the reaction MoF6* + AlH3* → MoF5* + AlH3F* on Mo(110); harmonic transition-state theory on optB88-vdW//rev-vdW-DF2 (remark: the same calculation in rev-vdW-DF2 missed its lab check on barriers; an adsorbed state has a lower form, perhaps behind a barrier; only an estimate, as no saddle converged; a reactant or product has no intact minimum; further bonds break past the saddle); log10 of the site-normalized forward rate constant in s⁻¹ at unit coverages, 200 °C: -2.4; log10 of the site-normalized forward rate constant in s⁻¹ at unit coverages, 300 °C: 0.2; log10 of the site-normalized forward rate constant in s⁻¹ at unit coverages, 400 °C: 2.0